Computed values

compound & symmetry & case & expt. & theory & remark & result \\
\hline
rhombohedral AgCu₃Co₂Bi₂ & R3m & - & - & MACE-MPA-0 (machine-learned potential) & - & lowest optical phonon frequency at Γ (imaginary shown as negative) 43.43 1/cm \\
HfNi5 & F-43m & -3% uniaxial strain along [110] & - & SevenNet-0 (machine-learned potential) & - & cell volume per atom 12 Å³/atom \\
Cs2AuInBr6 & Fm-3m & on the lattice of Cs2AgInBr6 & - & PBE & - & lowest optical phonon frequency at Γ (imaginary shown as negative) -42.46 1/cm \\
RhNi2Ag & P3m1 & - & - & PW91 & - & density of electronic states g(E) within roughly 0.2 eV on either side of the Fermi level 1.583 states/eV per atom; mean Fermi speed 2.025 10⁵ m/s \\
trigonal Bi₂Se & P3̄m1 & +3% biaxial strain parallel to (101̄0) & - & r2SCAN & - & mean biaxial stress (tension positive) 1.333 GPa \\
AgYSe2 & P3m1 & - & - & SevenNet-l3i5 (machine-learned potential) & - & C44 14.52 GPa \\
quartz-type germanium dioxide & - & - & band gap = 6.6 eV (hexagonal, quartz type) & HSEsol & - & computed energy band gap 5.0 eV \\
rhombohedral CuFeZr₂O₆ & R3 & - & - & r2SCAN+rVV10 & - & largest atomic spin magnetic moment 4.067 μB \\
trigonal ZrSn₃Se₈ & P3̄m1 & +0.75% biaxial strain parallel to (0001) & - & rVV10 & - & cell volume per atom 27 Å³/atom \\
monoclinic ordered Ge₁.₅Si₁.₅N₄ & Pm & -3% equibiaxial strain in (001), other strain components zero & - & PET-MAD-S 1.6+D3(BJ) (machine-learned potential) & - & total energy per atom referenced to zero strain 35.72 meV/atom; mean biaxial stress (tension positive) -17.96 GPa \\
hexagonal MoSSe & P6̄m2 & +2.4% biaxial strain parallel to (0001) & - & PBE+D3(BJ) & doubtful: the gap is so narrow that the bands may be inverted & harmonic mean of the directional hole effective masses 0.674 m_0 \\
orthorhombic ZnMnTe₂ & Pmmm & +0.75% biaxial strain parallel to (010) & - & PBE & - & density of electronic states g(E) within roughly 0.4 eV on either side of the Fermi level 0.287 states/eV per atom; largest atomic spin magnetic moment 4.014 μB \\